amorphous-phase InGaZnO4, O atom (bonded to 3 In and 1 Ga; 3.47 Å from the defect) at an O vacancy holding two H (charge +2; as one H on metal and a hydroxyl; the missing O was bonded to 1 In, 1 Ga and 1 Zn; nearest metals Zn at 1.9 Å, Ga at 2.0 Å, In at 2.5 Å, Ga at 2.7 Å and Ga at 3.1 Å) by LAK on r²SCAN geometries (remark: such values missed their lab check; a learned potential made the glass; the sign means little, as η is near 1) -> C_Q(¹⁷O) -2.13 MHz